formula & space group & case & functional & remark & result \\
\hline
monoclinic Zr$_2$CuGa$_3$ & Cm, #8 & - & r2SCAN meta-GGA & - & atomic volume 16.8 Å³ per atom \\
orthorhombic ScSbO$_4$ & Cmmm, #65 & - & DFT (PBEsol) & - & fully quasi-harmonic average linear thermal expansivity at 300 K using the PBEsol functional 4.5 10⁻⁶/K; proportion of the positive thermal expansion contribution cancelled by negative-Grüneisen phonons at 300 K in PBEsol 14 % \\
trigonal La$_2$AlI$_3$ & P$\bar{3}$m1, #164 & - & r2SCAN meta-GGA & the magnetic order is undecided & maximum local magnetic moment 0.07 μB; saturation magnetisation μ_0M_s 0.01 T; spin polarization ratio at the Fermi energy (absolute value) 12 % \\
monoclinic CuGa$_3$P$_2$S$_2$ & Pm, #6 & - & HSE06 hybrid DFT & - & theoretical energy band gap 1.11 eV \\
cubic LiNi$_2$Be & Fm$\bar{3}$m, #225 & spin-orbit: if heavy & phonons alone in r2SCAN, at 300 K & - & phonon-limited electrical resistivity at 300 K (r2SCAN, including any spin-orbit correction) 4.75 μΩ cm; r2SCAN electron mean free path at 300 K, including any spin-orbit correction 22.5 nm \\
Mn2PtO6 & Pnnm & - & r2SCAN+U & - & magnetization M 0.00 μ_B/atom \\
orthorhombic LiScO$_2$ & Pnma, #62 & - & HSE06 hybrid DFT & - & theoretical energy band gap 5.90 eV \\
orthorhombic Sc$_2$Si$_2$O$_7$ & Pnma, #62 & - & r2SCAN+rVV10 & - & magnetization M 0.00 μ_B/atom \\